HSE06 gives C substituting for Al (4-fold site) in Ca2Al2O5 (Ima2) (1 in 8) a lattice constant a of 14.60 Å, a lattice parameter b of 5.294 Å, a cell parameter along the c axis of 5.234 Å, an average bond length at the dopant site (4 nearest neighbors) of 1.743 Å and a relative change in mean atomic volume of -0.390 %.

r²SCAN gives Mo substituting for Ti in Ti3Zn3N (Fd-3m) (1 in 12) a lattice constant a of 11.39 Å, an average bond length at the dopant site (2 nearest neighbors) of 2.129 Å and a relative change in mean atomic volume of -0.255 %.